At the DFT (r2SCAN) level, Y₆Ir₃CoNi₂Zn₃ [Imm2] shows a density of states within about 0.4 eV of the Fermi level of 0.611 states/eV per atom and an energy of mixing from Y2IrCoZn and Y2IrNiZn in the Imm2 structure of 0.673 meV/atom.
According to r2SCAN+rVV10, Cs₂CaH₄ [I4/mmm] has an electron effective mass of 0.64 electron masses.
At the DFT (PBEsol) level, neutral Liᵢ in ordered In₀.₁₂₅Ga₀.₈₇₅Sb [Pmm2] (supercell size: 32 atoms) shows a largest shift of a host atom of 0.090 Å.
According to DFT (PBEsol), the (100) surface of AgSn₅Sb₄ [I4/mmm] (12.0 Å slab) has a surface energy of 0.30 J/m².
According to DFT (LDA), a neutral Se vacancy (site 1 of 2) in MgPb3S2Se2 [Pmm2] (32-atom cell, from the pure elements) (remark: doubtful: it includes the strain energy of another functional's geometry) has a formation energy of 2.58 eV.
According to HSE06+D3, a sheet of GaS₂ [P1̄] (layer count 2) has an ionization energy of 5.71 eV.
At the DFT (PBEsol) level, a (0001) film of TiGe2 (about 11 Å thick, with Ta for the outermost Ti) shows a work function of 4.29 eV.
According to r2SCAN+rVV10, Pb_Sn (next to 6 Se) in HfSnS₂Se₂ [P3m1] (1 of 8 replaced) has a calculated gap between filled and empty levels of 0.122 eV.